{"compound": "Li₂ZnSnSe₄", "space_group": "I-4", "system": "temperature: 300, mass of: Li, mass: 63.5", "method": "Boltzmann equation in r2SCAN+rVV10, with Li's mass set to 63.5", "average lattice thermal conductivity at 300 K (BTE, r2SCAN) with the atomic mass of one element changed [W/m·K]": 4.22, "lattice thermal conductivity along the most conductive direction at 300 K (BTE, r2SCAN, atomic mass of one element changed) [W/m·K]": 5.01, "lattice thermal conductivity along the least conductive direction at 300 K (BTE, r2SCAN, one element's atomic mass modified) [W/m·K]": 3.83, "lattice thermal conductivity anisotropy κ_max/κ_min at 300 K with one element's mass changed (BTE, r2SCAN)": 1.31, "mean phonon thermal conductivity of the isotopically pure crystal at 300 K from the Boltzmann transport equation in r2SCAN, with the mass of one element altered [W/m·K]": 4.32, "mean relative phonon linewidth at 300 K (BTE, r2SCAN, one element's mass changed) [%]": 1.54}
{"compound": "InSiSe₃", "space_group": "P-31m", "system": "temperature: 300, mass of: In, mass: 27.0", "method": "Boltzmann equation in r2SCAN+rVV10, with In's mass set to 27", "average lattice thermal conductivity at 300 K (BTE, r2SCAN) with the atomic mass of one element changed [W/m·K]": 5.90, "lattice thermal conductivity along the most conductive direction at 300 K (BTE, r2SCAN, atomic mass of one element changed) [W/m·K]": 8.00, "lattice thermal conductivity along the least conductive direction at 300 K (BTE, r2SCAN, one element's atomic mass modified) [W/m·K]": 1.72, "lattice thermal conductivity anisotropy κ_max/κ_min at 300 K with one element's mass changed (BTE, r2SCAN)": 4.65, "mean phonon thermal conductivity of the isotopically pure crystal at 300 K from the Boltzmann transport equation in r2SCAN, with the mass of one element altered [W/m·K]": 6.05, "mean relative phonon linewidth at 300 K (BTE, r2SCAN, one element's mass changed) [%]": 1.88}